Calculated properties

L10 MnGa (space group P4/mmm, No. 123) was studied in DFT (r2SCAN), where its lattice vibrational free energy at 50 K equals 31 meV atom⁻¹, its lattice vibrational free energy at 100 K equals 28 meV atom⁻¹, its lattice vibrational free energy at 200 K equals 11 meV atom⁻¹, its lattice vibrational free energy at 298 K equals -17 meV atom⁻¹, its lattice vibrational free energy at 600 K equals -146 meV atom⁻¹ and its lattice vibrational free energy at 1000 K equals -377 meV atom⁻¹.
Within DFT (r2SCAN), PtSiSb (space group P2_1/c, No. 14) (at 600 K) is found to have a median mean free path of heat carriers of 65 nm, a median group velocity v_g of the heat carriers of 2.4 km s⁻¹ and a median lifetime of heat-carrying phonons of 26 ps.
Within HSE06 + spin-orbit coupling, CB electrons in Ba3YIrO6 (space group R-3c, No. 167) is found to have a 300 K Seebeck coefficient when doped to 1e+18 carriers per cubic centimeter of -620 uV/K, a 300 K Seebeck coefficient when doped to 1e+19 carriers per cubic centimeter of -422 uV/K, a 300 K Seebeck coefficient when doped to 1e+20 carriers per cubic centimeter of -228 uV/K and a 300 K Seebeck coefficient when doped to 1e+21 carriers per cubic centimeter of -87 uV/K.
Within r2SCAN+rVV10, SrLa2Se4 (space group Fd-3m, No. 227) is found to have a specific heat at constant volume at 298 K of 0.249 kJ/(kg K).
CB electrons in Ca3Cu2Zn2As4 (space group P-3m1, No. 164) was studied in HSE06 + spin-orbit coupling, where its 300 K Seebeck coefficient when doped to 1e+18 carriers per cubic centimeter equals -514 uV/K, its 300 K Seebeck coefficient when doped to 1e+19 carriers per cubic centimeter equals -324 uV/K, its 300 K Seebeck coefficient when doped to 1e+20 carriers per cubic centimeter equals -166 uV/K and its 300 K Seebeck coefficient when doped to 1e+21 carriers per cubic centimeter equals -56 uV/K.
Within DFT (r2SCAN), SrPd2Ge2 (space group I4/mmm, No. 139) (remark: without LO-TO splitting) is found to have an ω_max(Γ) of 197 cm^-1.
Within hybrid DFT (HSE06), hole carriers in SmMgGa (space group P-62m, No. 189) is found to have a 600 K Seebeck coefficient when doped to 1e+18 carriers per cubic centimeter of -29 uV/K, a 600 K Seebeck coefficient when doped to 1e+19 carriers per cubic centimeter of -28 uV/K, a 600 K Seebeck coefficient when doped to 1e+20 carriers per cubic centimeter of -23 uV/K and a 600 K Seebeck coefficient when doped to 1e+21 carriers per cubic centimeter of 36 uV/K.
ThGeS (space group I4/mmm, No. 139) was studied in HSE06 + spin-orbit coupling, where its undoped electrical conductivity over relaxation time at 300 K equals 420 ×10¹⁸ per Ω m s, its undoped electrical conductivity over relaxation time at 600 K equals 400 ×10¹⁸ per Ω m s and its undoped electrical conductivity over relaxation time at 900 K equals 380 ×10¹⁸ per Ω m s.
Within DFT (r2SCAN), RbMgBO3 (space group P213) is found to have an avg. on-site spring constant k of Rb of 53 N/m, an avg. on-site spring constant k of Mg of 150 N/m, an avg. on-site spring constant k of B of 667 N/m and an avg. on-site spring constant k of O of 310 N/m.
Hole carriers in Sr7Hf(BO3)6 (space group R-3, No. 148) was studied in r2SCAN + spin-orbit coupling (remark: The holes are so heavy that they may hop rather than move in bands, which the calculation assumes), where its 600 K Seebeck coefficient when doped to 1e+18 carriers per cubic centimeter equals 812 uV/K, its 600 K Seebeck coefficient when doped to 1e+19 carriers per cubic centimeter equals 613 uV/K, its 600 K Seebeck coefficient when doped to 1e+20 carriers per cubic centimeter equals 415 uV/K and its 600 K Seebeck coefficient when doped to 1e+21 carriers per cubic centimeter equals 216 uV/K.
Al10Si2O19 (space group Pm, No. 6) was studied in DFT (r2SCAN) (remark: signs depend on the cell's orientation), where its linear electrooptic coefficient r33 (electronic only) equals -0.14 pm/V, its linear electrooptic coefficient r42 (electronic only) equals 0.06 pm/V, its linear electrooptic coefficient r53 (electronic only) equals 0.05 pm/V, its linear electrooptic coefficient r31 (electronic only) equals 0.05 pm/V, its linear electrooptic coefficient r13 (electronic only) equals 0.05 pm/V and its linear electrooptic coefficient r62 (electronic only) equals 0.00 pm/V.
CB electrons in CuAu-ordered CuAlSe2 was studied in r2SCAN + spin-orbit coupling, where its peak τ-scaled power factor σS²/τ at 300 K under the constraint abs(S) ≥ 100 μV K⁻¹ equals 1.9 ×10¹⁰ W/(m K² s) and its peak τ-scaled power factor σS²/τ at 600 K under the constraint abs(S) ≥ 100 μV K⁻¹ equals 5.4 ×10¹⁰ W/(m K² s).